Simulation summary

At the DFT (PBEsol) level, a free-standing 2D crystal of WMoS₃Se (-2% uniaxial strain in its plane, at right angles to a shortest lattice vector) shows a reciprocal of the direction-averaged inverse hole effective mass of 0.522 m₀, an elastic strain energy of 5.086 meV/atom and a σ_2D (uniaxial, tensile positive) of -2.851 N/m.

According to r2SCAN+rVV10, trigonal AlGeTe₃ [P-31m, No. 162] has a reciprocal of the direction-averaged inverse hole effective mass of 0.314 m₀.

According to HSE06+D3, triclinic C₂ClNO [P-1, No. 2] (at 0.5 GPa) (remark: doubtful) has a reciprocal of the direction-averaged inverse hole effective mass of 4.849 m₀.

At the SOGGA level, orthorhombic Cd₃STe₂ [Imm2, No. 44] shows a reciprocal of the direction-averaged inverse hole effective mass of 0.156 m₀.

According to DFT (PBEsol), rhombohedral Cs₃K₂AuAs₂ (cesium potassium gold arsenide) [R-3m, No. 166] (remark: doubtful) has a reciprocal of the direction-averaged inverse hole effective mass of 1.050 m₀.

At the rVV10 level, triclinic C₈H₅FN₂O₆ [P-1, No. 2] (remark: doubtful) shows a reciprocal of the direction-averaged inverse hole effective mass of 8.353 m₀.

According to MS0, C9H9ClO3 [P21] (at 0.5 GPa) has a reciprocal of the direction-averaged inverse hole effective mass of 2.441 m₀.

According to AM05, trigonal InGaP₂ (indium gallium phosphide) [P3m1, No. 156] (-0.75% biaxial strain in the (0001) plane) has a reciprocal of the direction-averaged inverse hole effective mass of 0.204 m₀.

At the rVV10 level, triclinic C₆H₁₆O₄P₂ [P-1, No. 2] (at 4 GPa) (remark: doubtful) shows a reciprocal of the direction-averaged inverse hole effective mass of 1.329 m₀.

At the LAK level, Mg2La3AlO8 [Amm2] (remark: doubtful) shows a reciprocal of the direction-averaged inverse hole effective mass of 2.129 m₀.

At the r2SCAN+D3(BJ)+SOC level, monoclinic CI₃F₃Si [C2/m, No. 12] (at 1.5 GPa) shows a reciprocal of the direction-averaged inverse hole effective mass of 1.583 m₀.

At the DFT (PBEsol) level, willemite-II silicon nitride (+1% biaxial strain in the (001) plane) (remark: doubtful) shows a reciprocal of the direction-averaged inverse hole effective mass of 1.322 m₀.

According to DFT (r2SCAN), LiNbO3-type magnesium titanate [R3c, No. 161] (+1% biaxial strain in the (0001) plane) has a reciprocal of the direction-averaged inverse hole effective mass of 2.132 m₀, an elastic strain energy of 2.471 meV/atom and a half-trace of the in-plane stress tensor (compression negative) of 3.843 GPa.

At the DFT (PBEsol) level, Cs2CoSeSF [Cm] (-1% uniaxial strain along [11-20]) (remark: doubtful: it relaxed to a cell whose proportions differ from the given one's by over 8%) shows a reciprocal of the direction-averaged inverse hole effective mass of 2.599 m₀, an elastic strain energy of 0.492 meV/atom and a uniaxial tensile stress (negative in compression) of -0.727 GPa.

At the rSCAN level, trigonal AcCuTeO₆ [P312, No. 149] (remark: doubtful) shows a reciprocal of the direction-averaged inverse hole effective mass of 5.075 m₀.

According to DFT (r2SCAN), monoclinic Sr₂GeO₂Se₂ [C2/m, No. 12] (on the lattice of Sr2GeO2S2) has a reciprocal of the direction-averaged inverse hole effective mass of 0.795 m₀.

At the rVV10 level, triclinic C₁₀H₁₄O₄Pt [P-1, No. 2] (remark: doubtful) shows a reciprocal of the direction-averaged inverse hole effective mass of 2.442 m₀.

According to DFT (r2SCAN), monoclinic In₄SiO₈ [C2/m, No. 12] (at 8 GPa) (remark: doubtful) has a reciprocal of the direction-averaged inverse hole effective mass of 3.737 m₀.

At the hybrid DFT (HSE06) level, orthorhombic Li₂HgGeS₂Se₂ [Fmm2, No. 42] (+1% biaxial strain in the (001) plane) (remark: doubtful) shows a reciprocal of the direction-averaged inverse hole effective mass of 0.593 m₀.

At the DFT (LDA) level, tetragonal calcium titanate perovskite (+2.4% uniaxial strain along [100], other dimensions held) shows a reciprocal of the direction-averaged inverse hole effective mass of 1.799 m₀.

At the rev-vdW-DF2 level, orthorhombic hydrogen chloride [Pnma, No. 62] (at 3 GPa) shows a reciprocal of the direction-averaged inverse hole effective mass of 1.113 m₀.

Experiment gives unstrained ZnSe (F-43m) a hole mass of 0.6 m_e (density-of-states). At the DFT (LDA) level, wurtzite zinc selenide (+1.5% uniaxial strain along [11-20]) shows a reciprocal of the direction-averaged inverse hole effective mass of 0.253 m₀, an elastic strain energy of 1.264 meV/atom and a uniaxial tensile stress (negative in compression) of 1.230 GPa.

According to DFT (r2SCAN), rhombohedral Cd₇MgSeTe₇ [R3m, No. 160] has a reciprocal of the direction-averaged inverse hole effective mass of 0.276 m₀.

At the rSCAN level, tetragonal LiCd₂AlSe₄ (lithium cadmium aluminum selenide) [I-4, No. 82] shows a reciprocal of the direction-averaged inverse hole effective mass of 0.464 m₀.